Simulation summary

## PdIr₃ in Pm3̄m
DFT (LDA) results
second-order elastic constant C44: 200.1 GPa
polycrystalline Poisson's ratio ν (Hill average): 0.307
speed of sound (longitudinal, polycrystalline): 5.290 km s⁻¹
speed of sound (shear waves, polycrystal): 2.790 km s⁻¹
Debye temperature Θ_D from the average sound velocity: 386.2 K

## copper gallium oxide (CuGaO₂) in R3̄m, fixed CuInO₂ cell
DFT-PBEsol results
second-order elastic constant C44: 35.83 GPa

## Co₁₀MoNb in R3̄
SevenNet-0 (machine-learned potential) results
second-order elastic constant C44: 51.06 GPa
polycrystalline Poisson's ratio ν (Hill average): 0.373
speed of sound (longitudinal, polycrystalline): 5.368 km s⁻¹
speed of sound (shear waves, polycrystal): 2.412 km s⁻¹
Debye temperature Θ_D from the average sound velocity: 357.0 K

## ilmenite-type magnesium metastannate
rigid-ion Morse (force field) results
second-order elastic constant C44: 53.87 GPa
polycrystalline Poisson's ratio ν (Hill average): 0.301
speed of sound (longitudinal, polycrystalline): 6.606 km s⁻¹
speed of sound (shear waves, polycrystal): 3.525 km s⁻¹
Debye temperature Θ_D from the average sound velocity: 520.1 K

## Ga2NP in P-4m2
DFT-PBEsol results
second-order elastic constant C44: 84.31 GPa
polycrystalline Poisson's ratio ν (Hill average): 0.263
hardness (Vickers, empirical estimate): 10.06 GPa
speed of sound (longitudinal, polycrystalline): 6.448 km s⁻¹
speed of sound (shear waves, polycrystal): 3.657 km s⁻¹
Debye temperature Θ_D from the average sound velocity: 486.9 K

## PtNiCu6 in P4/mmm
PET-OMat-S (machine-learned potential) results
second-order elastic constant C44: 90.40 GPa
polycrystalline Poisson's ratio ν (Hill average): 0.343
speed of sound (longitudinal, polycrystalline): 4.711 km s⁻¹
speed of sound (shear waves, polycrystal): 2.303 km s⁻¹
Debye temperature Θ_D from the average sound velocity: 334.8 K

## Sn₂Si₃C₅ in R3m
PET-OMAD-S (machine-learned potential) results
second-order elastic constant C44: 95.05 GPa

## ZrGeCSi in P3m1
PET-OMAD-S (machine-learned potential) results
second-order elastic constant C44: 32.11 GPa
polycrystalline Poisson's ratio ν (Hill average): 0.323
speed of sound (longitudinal, polycrystalline): 5.672 km s⁻¹
speed of sound (shear waves, polycrystal): 2.902 km s⁻¹
Debye temperature Θ_D from the average sound velocity: 368.5 K

## HgCuSTe in P3m1
MACE-MPA-0 (machine-learned potential) results
second-order elastic constant C44: 13.39 GPa
polycrystalline Poisson's ratio ν (Hill average): 0.378
speed of sound (longitudinal, polycrystalline): 3.104 km s⁻¹
speed of sound (shear waves, polycrystal): 1.374 km s⁻¹
Debye temperature Θ_D from the average sound velocity: 154.7 K

## AgLi₄Br₅ in R3̄m
PET-MAD-S 1.6 (machine-learned potential) results
second-order elastic constant C44: 17.28 GPa
polycrystalline Poisson's ratio ν (Hill average): 0.262
speed of sound (longitudinal, polycrystalline): 3.600 km s⁻¹
speed of sound (shear waves, polycrystal): 2.045 km s⁻¹
Debye temperature Θ_D from the average sound velocity: 244.2 K

## Nb₂HfCN₂ in P3m1
PET-OMat-S (machine-learned potential) results
second-order elastic constant C44: 171.8 GPa
polycrystalline Poisson's ratio ν (Hill average): 0.288
speed of sound (longitudinal, polycrystalline): 6.719 km s⁻¹
speed of sound (shear waves, polycrystal): 3.666 km s⁻¹
Debye temperature Θ_D from the average sound velocity: 539.9 K

## CdScGe in P6₃mc
PET-OMAD-S (machine-learned potential) results
second-order elastic constant C44: 47.62 GPa
polycrystalline Poisson's ratio ν (Hill average): 0.372